Computed values

DFT-r2SCAN gives Rb2IrO2F4 in C2/m, No. 12 a largest spin moment on one atom of 0.358 μB.
DFT-r2SCAN gives a substitutional Zn impurity at the Pd site in PdNi3GeSi3 in R3, No. 146 (1/4 substitution) a lattice constant a of 6.424 Å, a lattice constant c of 8.336 Å, a mean distance from the doped site to its 13 nearest neighbours of 2.658 Å and a change in volume per atom of 0.624 %.
HLE16 predicts that Hf2N2Se in Immm, No. 71 has a mean electronic relative permittivity of 7.718 and a long-wavelength refractive index (mean over directions) of 2.778.
DFT-PBEsol predicts that Ca2Pb4Te3Se3 in Pmmm has a volume of 30.4 Å³/atom.
DFT-r2SCAN gives Ga substituting for Si in BaSiP2O8 in C2/m (1 in 4) a substitution energy of 4.66 eV.
PET-MAD-S 1.6 (machine-learned potential) predicts that Zr10AlSnSb4 in I422, No. 97 has an energy of formation of -0.77 eV/atom.
DFT-r2SCAN predicts that a substitutional Bi impurity at the Ge site (site 3 of 6) in Sn2SiGe3 in P1, No. 1 (1/12 substitution) has a lattice constant a of 4.249 Å, a lattice constant b of 7.382 Å, a lattice constant c of 11.23 Å, a mean distance from the doped site to its 4 nearest neighbours of 2.779 Å and a change in volume per atom of 3.991 %.
DFT-r2SCAN predicts that a substitutional P impurity at the Sb site in BaMg2SbBi in P3m1, No. 156 (1/9 substitution) has a lattice constant a of 4.813 Å, a lattice constant c of 8.220 Å, a mean distance from the doped site to its 4 nearest neighbours of 2.699 Å and a change in volume per atom of -1.300 %.
PET-OMAD-S (machine-learned potential) predicts that CaPd2GaGe in P4/nmm has a shear modulus (Hill average) of 17.65 GPa, a Young's modulus (Hill average) of 49.74 GPa, an elastic constant C11 of 113.6 GPa, an elastic constant C12 of 63.53 GPa, an elastic constant C13 of 96.83 GPa and an elastic constant C33 of 125.9 GPa.
DFT-r2SCAN predicts that K2N2F in C2/m, No. 12 has a density of states within about 0.2 eV of the Fermi level of 0.455 states/eV per atom.
DFT (LDA) gives a neutral Mo vacancy (site 4 of 4) in ordered MoS1.75Te0.25 in Cm, No. 8 (24-atom simulation cell, with respect to the elemental phases) (remark: doubtful: it includes the strain energy of another functional's geometry) a defect formation energy of 5.09 eV.
DFT-PBEsol predicts that neutral antisite Pd on the Al sublattice in PdNi3Ga3Al in R3, No. 146 (32-atom supercell) has a density of states within about 0.4 eV of the Fermi level of 0.453 states/eV per atom.